Computed values

Calculations on AuLi4NaO4 (C2/m) with r2SCAN + SOC yield a valence spin splitting of 0.00 meV, a valence spin splitting coefficient α of 0.00 eV Å, a conduction spin splitting of 0.00 meV and a conduction spin splitting coefficient α of 0.00 eV Å.

With r2SCAN + SOC, we obtain for BiGaIr2Nb2 (I-42d) a valence spin splitting of 13 meV, a valence spin splitting coefficient α of 0.22 eV Å and a conduction spin splitting of 0.00 meV.

Calculations on LiNaO7P2Zn (C2221) with r2SCAN + SOC yield a valence spin splitting of 0.00 meV and a conduction spin splitting of 0.00 meV.

Calculations on AsCl6HgRb (P312) with r2SCAN + SOC yield a valence spin splitting of 6 meV and a conduction spin splitting of 0.00 meV.

Calculations on ordered Hf0.5Ti0.5IrSb (Pm) with r2SCAN + SOC yield a valence spin splitting of 0.00 meV and a conduction spin splitting of 0.00 meV.

Calculations on Ce(TeO3)2 (P21/c) with r2SCAN + SOC yield a valence spin splitting of 0.00 meV, a valence spin splitting coefficient α of 0.00 eV Å, a conduction spin splitting of 0.00 meV and a conduction spin splitting coefficient α of 0.00 eV Å.

With r2SCAN + SOC, we obtain for AtFSr (P4/nmm) a valence spin splitting of 0.00 meV, a valence spin splitting coefficient α of 0.00 eV Å, a conduction spin splitting of 0.00 meV and a conduction spin splitting coefficient α of 0.00 eV Å.

With r2SCAN + SOC, we obtain for Cs2O6PdTe (P-3m1) a valence spin splitting of 0.00 meV, a valence spin splitting coefficient α of 0.00 eV Å, a conduction spin splitting of 0.00 meV and a conduction spin splitting coefficient α of 0.00 eV Å.

Calculations on AgCaSe3Y (C2/m) with r2SCAN + SOC yield a valence spin splitting of 0.00 meV, a valence spin splitting coefficient α of 0.00 eV Å, a conduction spin splitting of 0.00 meV and a conduction spin splitting coefficient α of 0.00 eV Å.

Calculations on C12H10Br2CdN4S4 (P21212) with r2SCAN + SOC yield a valence spin splitting of 4 meV, a valence spin splitting coefficient α of 0.07 eV Å and a conduction spin splitting of 0.00 meV.

With r2SCAN + SOC, we obtain for As2Ba4O (Cmce) a valence spin splitting of 0.00 meV, a valence spin splitting coefficient α of 0.00 eV Å, a conduction spin splitting of 0.00 meV and a conduction spin splitting coefficient α of 0.00 eV Å.

With r2SCAN + SOC, we obtain for Cs2IN3 (P4/mbm) a valence spin splitting of 0.00 meV, a valence spin splitting coefficient α of 0.00 eV Å, a conduction spin splitting of 0.00 meV and a conduction spin splitting coefficient α of 0.00 eV Å.

With r2SCAN + SOC, we obtain for Br3La (Cmcm) a valence spin splitting of 0.00 meV, a valence spin splitting coefficient α of 0.00 eV Å, a conduction spin splitting of 0.00 meV and a conduction spin splitting coefficient α of 0.00 eV Å.

With r2SCAN + SOC, we obtain for MgZnMo2N4 (P-3m1) a valence spin splitting of 0.00 meV, a valence spin splitting coefficient α of 0.00 eV Å, a conduction spin splitting of 0.00 meV and a conduction spin splitting coefficient α of 0.00 eV Å.

Calculations on Rb2BeO2 (P21/c) with r2SCAN + SOC yield a valence spin splitting of 0.00 meV, a valence spin splitting coefficient α of 0.00 eV Å, a conduction spin splitting of 0.00 meV and a conduction spin splitting coefficient α of 0.00 eV Å.

With r2SCAN + SOC, we obtain for Br2ClTl3 (Immm) a valence spin splitting of 0.00 meV, a valence spin splitting coefficient α of 0.00 eV Å, a conduction spin splitting of 0.00 meV and a conduction spin splitting coefficient α of 0.00 eV Å.

Calculations on Cs2S6Sb2Sn (P-3) with r2SCAN + SOC yield a valence spin splitting of 0.00 meV, a valence spin splitting coefficient α of 0.00 eV Å, a conduction spin splitting of 0.00 meV and a conduction spin splitting coefficient α of 0.00 eV Å.

Calculations on Ag3BiO3 (I41) with r2SCAN + SOC yield a valence spin splitting of 6 meV, a valence spin splitting coefficient α of 0.09 eV Å and a conduction spin splitting of 1 meV.

With r2SCAN + SOC, we obtain for HgAsO3 (P-31m) a valence spin splitting of 0.00 meV, a valence spin splitting coefficient α of 0.00 eV Å, a conduction spin splitting of 0.00 meV and a conduction spin splitting coefficient α of 0.00 eV Å.

With r2SCAN + SOC, we obtain for Cs2Ag2ZrS4 (C222) a valence spin splitting of 10 meV, a valence spin splitting coefficient α of 0.08 eV Å, a conduction spin splitting of 0.00 meV and a conduction spin splitting coefficient α of 0.08 eV Å.

With r2SCAN + SOC, we obtain for Hf2O5S2Y2 (I4/mmm) a valence spin splitting of 0.00 meV, a valence spin splitting coefficient α of 0.00 eV Å, a conduction spin splitting of 0.00 meV and a conduction spin splitting coefficient α of 0.00 eV Å.

With r2SCAN + SOC, we obtain for Cs2TlSbF6 (R3) a valence spin splitting of 10 meV, a valence spin splitting coefficient α of 0.18 eV Å, a conduction spin splitting of 160 meV and a conduction spin splitting coefficient α of 0.85 eV Å.

Calculations on Ni2PtRb2Se4 (Fmmm) with r2SCAN + SOC yield a valence spin splitting of 0.00 meV, a valence spin splitting coefficient α of 0.00 eV Å, a conduction spin splitting of 0.00 meV and a conduction spin splitting coefficient α of 0.00 eV Å.

With r2SCAN + SOC, we obtain for C15H17N5S2 (P-1) a valence spin splitting of 0.00 meV, a valence spin splitting coefficient α of 0.00 eV Å, a conduction spin splitting of 0.00 meV and a conduction spin splitting coefficient α of 0.00 eV Å.

With r2SCAN + SOC, we obtain for GaHSe (Cm) a valence spin splitting of 2 meV and a conduction spin splitting of 57 meV.

Calculations on GeO2 (C2/m) with r2SCAN + SOC yield a valence spin splitting of 0.00 meV, a valence spin splitting coefficient α of 0.00 eV Å, a conduction spin splitting of 0.00 meV and a conduction spin splitting coefficient α of 0.00 eV Å.

With r2SCAN + SOC, we obtain for C13H12Br2N2Zn (P-1) a valence spin splitting of 0.00 meV, a valence spin splitting coefficient α of 0.00 eV Å, a conduction spin splitting of 0.00 meV and a conduction spin splitting coefficient α of 0.00 eV Å.

Calculations on Cs2Bi2ZnS5 (Pnma) with r2SCAN + SOC yield a valence spin splitting of 0.00 meV, a valence spin splitting coefficient α of 0.00 eV Å, a conduction spin splitting of 0.00 meV and a conduction spin splitting coefficient α of 0.00 eV Å.

With r2SCAN + SOC, we obtain for AgCsH2I4 (I222) a valence spin splitting of 74 meV, a valence spin splitting coefficient α of 0.33 eV Å, a conduction spin splitting of 0.00 meV and a conduction spin splitting coefficient α of 0.10 eV Å.

Calculations on NbO6Sr2Y (Pn-3) with r2SCAN + SOC yield a valence spin splitting of 0.00 meV, a valence spin splitting coefficient α of 0.00 eV Å, a conduction spin splitting of 0.00 meV and a conduction spin splitting coefficient α of 0.00 eV Å.

With r2SCAN + SOC, we obtain for Br2CdFIn (P21/m) a valence spin splitting of 0.00 meV, a valence spin splitting coefficient α of 0.00 eV Å, a conduction spin splitting of 0.00 meV and a conduction spin splitting coefficient α of 0.00 eV Å.

Calculations on ordered RuSb1.5As0.5 (Pm) with r2SCAN + SOC yield a valence spin splitting of 0.00 meV, a valence spin splitting coefficient α of 0.09 eV Å and a conduction spin splitting of 38 meV.